Within PBE, Ca2InTaO6 [P4/mmm] is found to have a heat of formation of -2.47 eV per atom.

Within PBE, Cu₅In₃O₄ [No. 3] is found to have a heat of formation of -0.44 eV per atom.

Within PET-OMat-S (machine-learned potential), CoPdGeSi [No. 31] is found to have a heat of formation of -0.37 eV per atom.

Ti₂NiCoCa₆O₁₂ [No. 155] was studied in LDA (remark: doubtful: it includes the strain energy of another functional's geometry), where its heat of formation equals -2.97 eV per atom.

A sheet of MoPtSe2Te2 was studied in r²SCAN (remark: doubtful: a missing or small moment may come from starting with too little spin, or none), where its heat of formation equals -0.27 eV per atom.

Within PBE, AlGa₃P₂Sb₂ [No. 25] is found to have a heat of formation of -0.24 eV per atom.

ordered Cd₀.₂₅Mg₀.₇₅Te [No. 8] was studied in PBEsol, where its heat of formation equals -0.71 eV per atom.

Within SevenNet-l3i5 (machine-learned potential), GeSnO₃ [No. 221] is found to have a heat of formation of -0.92 eV per atom.

Al₂GaCo₂ [No. 156] was studied in MACE-MPA-0 (machine-learned potential), where its heat of formation equals -0.40 eV per atom.

Within PBE, titanium orthosilicate [No. 164] is found to have a heat of formation of -2.78 eV per atom.

Co₄CuZnS₈ [No. 216] was studied in PBE, where its heat of formation equals -0.46 eV per atom.

ZnPbO₂ [No. 51] was studied in LDA (remark: doubtful: it includes the strain energy of another functional's geometry), where its heat of formation equals -1.16 eV per atom.